revPBE+D3(BJ) gives a neutral O interstitial in Ge5SiN8 (F-43m) (28-atom cell, from the pure elements) (remark: doubtful: it includes the strain energy of another functional's geometry) a defect formation enthalpy ΔHf of 1.2 eV.

PET-OMat-S (machine-learned potential) gives a neutral N vacancy (site 2 of 4) in Sc2InN3 (C2/m) (24-atom cell, from the pure elements) a defect formation enthalpy ΔHf of 2.2 eV.

MACE-MPA-0 (machine-learned potential) predicts that a neutral Li vacancy (V_Li) in Ta2LiNaO6 (R3, no. 146) (40-atom supercell, referenced to the pure elements) has a defect formation enthalpy ΔHf of 3.4 eV.

rSCAN predicts that a neutral S vacancy (V_S) (site 1 of 3) in H3AlS3 (P2_12_12_1, no. 19) (28-atom supercell, referenced to the pure elements) (remark: doubtful: it includes the strain energy of another functional's geometry) has a defect formation enthalpy ΔHf of 1.6 eV.

PBE predicts that a neutral Zr-on-Nb antisite in ZrNb3B8 (P6/mmm) (24-atom cell, from the pure elements) has a defect formation enthalpy ΔHf of -0.8 eV.

PET-OMat-S (machine-learned potential) gives a neutral B vacancy (V_B) in MnB2 (P6/mmm, no. 191) (in the boron-rich limit, using a cell of 24 atoms) (remark: not the ground state) a defect formation enthalpy ΔHf of 0.4 eV.

r²SCAN predicts that a neutral In vacancy (V_In) in cubic double perovskite InAgCs2Br6 (40-atom supercell, referenced to the pure elements) (remark: doubtful) has a defect formation enthalpy ΔHf of 4.5 eV.

PBEsol predicts that neutral antisite Si on the Cd sublattice (Si_Cd) in ZnCdSiO4 (I2_12_12_1, no. 24) (28-atom supercell, referenced to the pure elements) has a defect formation enthalpy ΔHf of 0.6 eV.

PBEsol gives neutral Cu at an interstitial site (Cu_i) in SiGe (P3m1, no. 156) (in the germanium-rich limit, using a cell of 32 atoms) (remark: doubtful: it includes the strain energy of another functional's geometry) a defect formation enthalpy ΔHf of 1.2 eV.

PBEsol predicts that neutral antisite Sb on the B sublattice (Sb_B) in GaBSb2 (R3m, no. 160) (28-atom supercell, referenced to the pure elements) has a defect formation enthalpy ΔHf of 0.1 eV.

PET-OMat-S (machine-learned potential) gives a neutral P vacancy (V_P) in GaP (C2/m, no. 12) ((11-20) biaxial strain ε = -1%, 36-atom cell, Ga-rich limit) a defect formation enthalpy ΔHf of 1.5 eV.

PBEsol predicts that neutral antisite Sc on the In sublattice (Sc_In) in Al2InScN4 (I-4, no. 82) (32-atom supercell, referenced to the pure elements) has a defect formation enthalpy ΔHf of -3.1 eV.